Calculated properties

| Formula | Space group | Functional | Result |
|---|---|---|---|
| Zr4AlPN2 | P-6m2 | DFT-r2SCAN | resistivity times mean free path along worst axis 29.5 ×10⁻¹⁶ Ω m² |
| K3CoRh2Se6 | C2/m | r2SCAN shifted to the HSE06 gap | refractive index at 589 nm (perpendicular to the ab plane) 3.18; refractive index at 589 nm (along b) 4.50; refractive index at 589 nm (along a) 4.51 |
| RbPbRhCl6 | P312 | r2SCAN+rVV10 | formation energy -1.36 eV per atom |
| Ba6As3O2 | I4/mmm | r2SCAN+rVV10 | absorption of a small sphere in water (400 to 700 nm) 6.4 μm²/μm³; absorption of a small sphere in water (700 to 1350 nm) 4.6 μm²/μm³ |
| SrCuBiSb | P4/nmm | r2SCAN+rVV10 | absorption of a small sphere in water (400 to 700 nm) 24 μm²/μm³; absorption of a small sphere in water (700 to 1350 nm) 5.1 μm²/μm³ |
| Ta2NbFe9 | R-3m | DFT-r2SCAN | states at the Fermi level per eV per atom of its element (Ta 5d) 0.65; states at the Fermi level per eV per atom of its element (Nb 4d) 0.88; states at the Fermi level per eV per atom of its element (Fe 3d) 0.60 |
| RbMnP2S7 | C2 | r2SCAN+rVV10 | magnetisation 0.18 T; spin polarisation at Fermi level 100 % |
| Y2Ru5Zn5 | Pmmm | DFT-r2SCAN | plasma frequency 4.62 eV; rms Fermi velocity 4.65 ×10⁵ m/s; resistivity times mean free path 11.4 ×10⁻¹⁶ Ω m²; lowest plasma frequency 3.64 eV; highest plasma frequency 5.27 eV; resistivity times mean free path along best axis 8.52 ×10⁻¹⁶ Ω m² |
| RbBe2MnCl8 | P-1 | r2SCAN+U+rVV10 | formation energy -1.59 eV per atom |
| ZrNiP | P-6m2 | DFT-r2SCAN | permittivity at 633 nm (ε1) 6.6; permittivity at 633 nm (ε2) 14 |
| CoRh6Zn | C2/m | DFT-r2SCAN | theoretical band gap 0.00 eV |
| Ba2Ni9B6 | R-3c | DFT-r2SCAN | interband ε2 (3 eV) 9.8; interband ε2 (5 eV) 6.4 |